Compound; System; Functional; Voronoi spin population of the atom [electrons]
Si; (Al_Si + In_Si) complex, charge -1, spin 1/2, about C3v symmetry, nucleus: Si with 4 Si at 2.35 to 2.36 Å, 7.92 Å from the atom with the most spin, mean of 3 alike; PBEsol on HSE06 geometries; 0.014
4H-SiC; (Ge_Si + V_C) complex, 4H polytype, charge -1, spin 1/2, on the hexagonal site of C and the hexagonal site of Si, about C1 symmetry, nucleus: Si with 3 C at 1.91 to 2.02 Å and 1 Si at 2.56 Å, 2.96 Å from the atom with the most spin; PBEsol on HSE06 geometries; 0.076